DFT results

CuInS2 (Pna21), (010) surface, 3.9 Å film | HISS | theoretical band gap 2.72 eV [lab value: bulk CuInS2 (chalcopyrite, I-42d): band gap 1.5 eV]
In$_{2}$IrSr (Cmcm), Ba-for-Sr substitution ($\mathrm{Ba_{Sr}}$), 1-in-8 replacement | DFT-PBEsol | density of states within about 0.4 eV of the Fermi level 0.481 states/eV per atom
Hf2CoGe2 (P4/mbm), (100) surface, 12.4 Å film | r2SCAN+rVV10 | work function 3.87 eV
ScPd2In2 (P-3m1), (0001) surface, 16.4 Å film | DFT-PBEsol | work function 4.06 eV
A15 AuV$_{3}$ (Pm-3n), Sb-for-Au substitution ($\mathrm{Sb_{Au}}$), 25% Sb doping | PBEsol+DMFT | largest lasting moment of a d shell in the paramagnet 0.383 μB | largest instantaneous moment of a d shell 1.969 μB
Pb7SnS6Se2 (P-1), Ge substituting for Pb (next to 5 S and 1 Se), 1 in 14 | SevenNet-0 (machine-learned potential) | substitution energy 0.68 eV
Ni4AgS8 (F-43m), (001) surface, 14.4 Å film | PET-OMat-S (machine-learned potential) | surface energy 0.27 J/m2
AlHf$_{5}$ (P-62m) | rMS-RPBEl | volume 21.0 Å³/atom
MgHfPt2Sb2 (Fdd2), neutral Mg-on-Pt antisite, 24-atom cell, from the pure elements | PET-OMAD-S (machine-learned potential) | formation energy 3.50 eV
IrKS$_{2}$ (R3m), (11-20) surface plane, 16.6 Å thin film | optB86b-vdW | electron affinity 3.08 eV
K2NaAg3C6N6 (P-31m), neutral N vacancy, 36-atom cell | DFT (r2SCAN) (remark: doubtful: differences from other cells or methods may come from unequal k-meshes, smearings or other settings) | largest spin moment on one atom 1.672 μB
SbSeCl (P3m1), nanosheet, thickness of 2 layers | HSE12 (remark: doubtful) | ionization potential 5.50 eV
Si$_{7}$C$_{3}$ (Cm), Al-for-Si substitution ($\mathrm{Al_{Si}}$) (site 4 of 7), 1-in-21 replacement | DFT-PBEsol | substitution energy -0.19 eV
ZnIrLa (P-6m2), (11-20) surface plane, 8.6 Å thin film | hybrid DFT (HSE06) | work function 3.20 eV
InMg$_{6}$Ba$_{2}$ (C2/m) | PET-OMat-S (machine-learned potential) | volume 30.4 Å³/atom
Ga$_{3}$Co$_{2}$Fe$_{3}$ (R3m), neutral antisite Co on the Ga sublattice ($\mathrm{Co_{Ga}}$) (site 3 of 3), periodic cell with 48 atoms | vdW-DF2 (remark: doubtful) | density of states within about 0.4 eV of the Fermi level 0.839 states/eV per atom | spin polarisation near the Fermi level -8.24 % | net spin moment of the cell 4.393 μB | largest spin moment on one atom 2.475 μB